Computed values

NbTiAl10 (P312), Zn dopant on an Al site (site 2 of 5), 1 out of 30; LDA; density of states within about 0.4 eV of the Fermi energy: 0.638 states/eV per atom